| Formula | System | Functional | Remark | Result |
|---|---|---|---|---|
| polar o-phase (Pca21) Hf0.5Zr0.5O2 (001) film with 6 layers of metal ions and vacuum on both sides | polar c axis, alternating Hf and Zr planes, 4 H2O adsorbed on each surface per 26 Å² cell, surfaces labeled by the as-cut polarization | r²SCAN+rVV10 | not checked against measurements | energy of the crystal that it was cut from relative to the bulk monoclinic (P21/c) phase 39.3 meV per cation |
| non-crystalline In-Zn oxide of metal composition In:Zn = 1:2 | Zn atom (bonded to 4 O; 3.48 Å from the defect) at interstitial H (charge -1; as a hydroxyl; nearest metals Zn at 2.3 Å, Zn at 2.6 Å, Zn at 2.6 Å, Zn at 2.6 Å and Zn at 2.7 Å) | LAK on r²SCAN geometries | such values missed their lab check; a learned potential made the glass; it may ionize in a larger cell; metals trap two of the electrons, and in HSE06 such forms are almost never as stable as charge +1 | quadrupole coupling C_Q of ⁶⁷Zn -7.6 MHz |
| the gas-phase dissociative ionization e⁻ + C2F3Br → CFBrCF⁺ (rearranged) + F + 2 e⁻ | parent molecule: bromotrifluoroethylene | B2GP-PLYP-D3(BJ)//ωB97X-D3(BJ) | this method's mean absolute error is over its lab check's limit; a ground state's spin is unsure | thermochemical threshold energy at 0 K 14.83 eV |
| clean (100) surface of tungsten | one impact of a neutral 8 eV He atom, incident along the normal, on a line that passes 0.35 Å from W 1.5 Å below the top and 1.87 Å from W 3.1 Å below the top, slab at 0 K | r²SCAN molecular dynamics | one trajectory, not a mean | kinetic energy of the atoms that stay (at the run's end, after 113 fs) 0.34 eV; gain in potential energy (at the run's end, after 113 fs) 0.46 eV; energy carried off by the damping that stands for the surrounding solid (at the run's end, after 113 fs) 0.06 eV |